{"formula": "non-crystalline Y2O3", "case": "reaction Y-O + NH3 → Y-NH2 + H-O of one molecule with one Y-O bond, single representative site, r(Y–O) = 2.21 Å, 6 O on the attacked Y, 4 Y on the leaving O, angles to the bond 94°/106°/132°", "xc": "r²SCAN+rVV10", "remark": "barely checked against measurements; a learned potential made the glass; other bonds change too; probably about 0.2 eV too low, to judge by coupled cluster on molecules; the search is unsure in glasses with a metal; the highest of 2 saddles; the attacked bond doesn't fully break; includes a lasting rearrangement of the glass", "transition-state energy (relative to the free gas and the empty glass) [eV]": 1.89}
{"formula": "non-crystalline Hf2Si2O5N2", "case": "reaction Si-O + HCl → Si-Cl + H-O of one molecule with one Si-O bond, at a typical Si–O–Si linkage of 129°, breaking bond 1.67 Å, target Si bonded to 2 O and 2 N, leaving O to 2 Si", "xc": "r²SCAN+rVV10", "remark": "barely checked against measurements; a learned potential made the glass; other bonds change too; probably about 0.2 eV too low, to judge by coupled cluster on molecules; the search is unsure in glasses with a metal; the highest of 2 saddles", "transition-state energy (relative to the free gas and the empty glass) [eV]": 1.63, "activation barrier (from the molecule's lowest state beside the bond) [eV]": 0.17}
{"formula": "non-crystalline Si2N2O", "case": "reaction Si-N + CH3OH → Si-OCH3 + H-N of one molecule with one Si-N bond, a single 1.75 Å bond taken as typical, Si under attack has 1 Si–O and 3 Si–N bonds, leaving N bridges 3 Si with angles of 87° and 134° to the attacked bond", "xc": "r²SCAN+rVV10", "remark": "barely checked against measurements; a learned potential made the glass; other bonds change too; probably about 0.2 eV too low, to judge by coupled cluster on molecules; the attacked bond doesn't fully break", "transition-state energy (relative to the free gas and the empty glass) [eV]": 2.82}
{"formula": "borosilicate glass with a 4:15 molar ratio of boron to silicon (model composition Si30B8O72)", "case": "reaction Si-O + H2 → Si-H + H-O of one molecule with one Si-O bond, at a typical Si–O–Si linkage of 124°, breaking bond 1.63 Å, target Si bonded to 4 O, leaving O to 2 Si", "xc": "rev-vdW-DF2 on r²SCAN+rVV10 geometries", "remark": "barely checked against measurements; the glass is a bond-switching model; probably about 0.2 eV too low, to judge by coupled cluster on molecules", "transition-state energy (relative to the free gas and the empty glass) [eV]": 2.59, "activation barrier (from the molecule's lowest state beside the bond) [eV]": 2.71}
{"formula": "hydrogenated amorphous silicon, with 10% H (modelled as H12Si108)", "case": "reaction Si-H + NH3 → Si-NH2 + H2 of one molecule with one Si-H bond, lowest found in a search over such bonds", "xc": "r²SCAN on r²SCAN+rVV10 geometries", "remark": "barely checked against measurements; a learned potential made the glass; some cells of the glass have a lower form; probably about 0.2 eV too low, to judge by coupled cluster on molecules", "transition-state energy (relative to the free gas and the empty glass) [eV]": 0.98}
{"formula": "hydrogen-free silicon oxycarbide glass with 9 atomic percent carbon (simulated as Si42C10O64)", "case": "reaction Si-O + CH3OH → Si-OCH3 + H-O of one molecule with one Si-O bond, at a typical Si–O–Si linkage of 131°, breaking bond 1.67 Å, target Si bonded to 3 O and 1 C, leaving O to 2 Si", "xc": "rev-vdW-DF2 on r²SCAN+rVV10 geometries", "remark": "barely checked against measurements; the glass is a bond-switching model; probably about 0.2 eV too low, to judge by coupled cluster on molecules", "transition-state energy (relative to the free gas and the empty glass) [eV]": 2.08}
{"formula": "a-Si3N4 surface model with 4.3 NH2 sites and 4.3 NH sites per nm²", "case": "etch step (*N)2SiF2 + HF(g) → (*N)SiF3 + *NH (HF breaking the Si-N back bond, with a neighbouring group of the surface as the proton's relay; once the site has reacted with 1 HF), fourfold-coordinated Si, initially 1.59/1.61 Å from its F neighbors and 1.73/1.75 Å from its N neighbors, 1.73 Å bond dissociates, 1.16 nm² simulation cell", "xc": "r²SCAN+rVV10", "remark": "this method missed its lab check on barriers; its edge-sharing tetrahedra may be unusually reactive; one patch of a glass that a learned potential made; one site of one small amorphous model; the surface is metastable, as it has a lower form", "transition-state energy (relative to the separated reactants) [eV]": 1.17, "reverse barrier [eV]": 1.43}
{"formula": "non-crystalline SrTiO3", "case": "reaction Sr-O + H2 → Sr-H + H-O of one molecule with one Sr-O bond, one 2.47 Å bond taken as a low-product site, its attacked Sr bound to 8 O and its leaving O bound to 1 Ti and 2 Sr at 102° and 117° to the bond", "xc": "r²SCAN+rVV10", "remark": "barely checked against measurements; a learned potential made the glass; other bonds change too; probably about 0.2 eV too low, to judge by coupled cluster on molecules; the search is unsure in glasses with a metal; reducing the cations instead may be far more favourable; the attacked bond doesn't fully break; a higher saddle may lie on the way", "transition-state energy (relative to the free gas and the empty glass) [eV]": 0.79, "activation barrier (from the molecule's lowest state beside the bond) [eV]": 0.49}
{"formula": "amorphous Al2SiO5", "case": "reaction Si-O + H2 → Si-H + H-O of one molecule with one Si-O bond, at one 1.61 Å bond picked as typical, with the attacked Si bonded to 4 O, and the leaving O to 2 Si at an angle of 144° to the bond", "xc": "r²SCAN+rVV10", "remark": "barely checked against measurements; a learned potential made the glass; other bonds change too; probably about 0.2 eV too low, to judge by coupled cluster on molecules; the search is unsure in glasses with a metal", "transition-state energy (relative to the free gas and the empty glass) [eV]": 2.66, "activation barrier (from the molecule's lowest state beside the bond) [eV]": 2.80}
{"formula": "amorphous As2Se3", "case": "reaction As-Se + HCl → As-Cl + H-Se of one molecule with one As-Se bond, at one 2.42 Å bond picked as typical, with the attacked As bonded to 3 Se, and the leaving Se to 2 As at an angle of 100° to the bond", "xc": "rev-vdW-DF2 on r²SCAN+rVV10 geometries", "remark": "barely checked against measurements; a learned potential made the glass; probably about 0.2 eV too low, to judge by coupled cluster on molecules; a higher saddle may lie on the way", "transition-state energy (relative to the free gas and the empty glass) [eV]": 0.96, "activation barrier (from the molecule's lowest state beside the bond) [eV]": 0.20}
{"formula": "non-crystalline HfSiO4", "case": "reaction Si-O + H2S → Si-SH + H-O of one molecule with one Si-O bond, at a typical Si–O–Si linkage of 138°, breaking bond 1.62 Å, target Si bonded to 4 O, leaving O to 2 Si", "xc": "rev-vdW-DF2 on r²SCAN+rVV10 geometries", "remark": "barely checked against measurements; a learned potential made the glass; probably about 0.2 eV too low, to judge by coupled cluster on molecules; the search is unsure in glasses with a metal", "transition-state energy (relative to the free gas and the empty glass) [eV]": 2.45, "activation barrier (from the molecule's lowest state beside the bond) [eV]": 2.33}
{"formula": "non-crystalline GeSe", "case": "reaction Ge-Se + H2 → Ge-H + H-Se of one molecule with one Ge-Se bond, attack on Ge bonded to 2 Se and 1 Ge, at one 2.53 Å bond chosen for a low-energy TS, the leaving Se linking 2 Ge at 99°", "xc": "PBE0-D3(BJ) on r²SCAN+rVV10 geometries", "remark": "barely checked against measurements; a learned potential made the glass; probably about 0.2 eV too low, to judge by coupled cluster on molecules; the highest of 2 saddles; a higher saddle may lie on the way", "transition-state energy (relative to the free gas and the empty glass) [eV]": 0.93, "activation barrier (from the molecule's lowest state beside the bond) [eV]": 0.99}
{"formula": "bare Ge(100), with buckled dimers (p(2×2))", "case": "reaction Ti(NMe2)4 → Ti(NMe2)3* + NMe2* (dissociative adsorption), surface supercell of 1.28 nm²", "xc": "rev-vdW-DF2//r²SCAN+rVV10", "remark": "r2SCAN+rVV10 missed its lab check on barriers; a higher saddle may lie on the way; the saddle covers only a later part of the step", "transition-state energy (relative to the separated reactants) [eV]": -1.04}
{"formula": "amorphous SiC:H with a hydrogen content of 42 at.% (simulation cell Si40C44H60)", "case": "reaction Si-C + HBr → Si-Br + H-C of one molecule with one Si-C bond, d(Si–C) = 1.89 Å, bond selected for a low-lying product, attacked Si 4-fold coordinated by C, leaving C bonded to 1 H and 3 Si, angles 84°, 113°, 116° to the bond", "xc": "r²SCAN on r²SCAN+rVV10 geometries", "remark": "barely checked against measurements; the glass is a bond-switching model; probably about 0.2 eV too low, to judge by coupled cluster on molecules", "transition-state energy (relative to the free gas and the empty glass) [eV]": 1.98, "activation barrier (from the molecule's lowest state beside the bond) [eV]": 1.34}
{"formula": "non-crystalline WO3", "case": "reaction W-O + NH3 → W-NH2 + H-O of one molecule with one W-O bond, lowest value found among bonds of this type", "xc": "rev-vdW-DF2 on r²SCAN+rVV10 geometries", "remark": "barely checked against measurements; a learned potential made the glass; its cells are open ones, with large voids; probably about 0.2 eV too low, to judge by coupled cluster on molecules; the search is unsure in glasses with a metal", "transition-state energy (relative to the free gas and the empty glass) [eV]": -0.59}
{"formula": "dimer-reconstructed Si(100)-(2×1) surface with each dimer atom capped by one Cl", "case": "etch step Cl(g) → Cl (on its neighbour Si), with none of the surface's bonds parted (the first reaction of Cl• near the Si-Si back bond of (*O)(*Si)(*SiCl)SiCl; O inserted in one of its back bonds), cell area 1.18 nm²", "xc": "RPBE//r²SCAN+rVV10", "remark": "r2SCAN+rVV10 missed its lab check on barriers; another bond may react more easily; its electronic state is in doubt; semilocal DFT tends to lower or remove radicals' barriers; the etchant has already bound at the start; the path was followed in a higher electronic state; the saddle may be that of another motion; without the halogen atom's spin-orbit coupling", "transition-state energy (relative to the separated reactants) [eV]": -0.80}